{"compound": "interstitial Tl in amorphous Al2O3", "system": "charge +2, Fermi level at mid-gap, mean over cells' lowest sites", "method": "DD-PBE0 on r²SCAN geometries", "remark": "not checked against measurements; a learned potential made the glass; charge or spin leaves the guest in some cells; the glass settled further in some cells", "solution energy referenced to the isolated Tl atom [eV]": 0.58}
{"compound": "VN", "space_group": "P-6m2, hexagonal", "system": "Ag_{i}", "method": "PBEsol on r²SCAN geometries", "remark": "not checked against measurements; it pushes an atom of V off its site", "E_sol(Ag) vs. bulk Ag [eV]": 15.16}
{"compound": "TiSi2", "space_group": "Cmcm, orthorhombic", "system": "Fe_{Ti}", "method": "RPBE on r²SCAN geometries", "remark": "not checked against measurements", "Fe impurity formation energy, referenced to bulk Fe and bulk Ti [eV]": 2.34}
{"compound": "RuSi", "space_group": "Pm-3m, cubic", "system": "Cr_{Si}", "method": "optB86b-vdW on r²SCAN geometries", "remark": "not checked against measurements", "Cr impurity formation energy, referenced to bulk Cr and bulk Si [eV]": 0.97}